## monoclinic Ag2Au6GaSb (C2, no. 5)
GGA-PBEsol results
avg. NN distance at the Ga site (12 neighbors): 2.894 Å

## monoclinic C3H9Br2IS (C2/c, no. 15)
HSE results
calculated electronic band gap: 3.56 eV

## tetragonal Sr2ZrTiO6 (P4/mmm, no. 123), with the lattice vectors of Ca2ZrTiO6
TASK results
calculated minimum direct band gap: 3.006 eV

## monoclinic MnNi6 (C2/m, no. 12)
MEAM (force field) results
lowest zone-centre optic mode frequency (negative when imaginary): 139.3 cm-1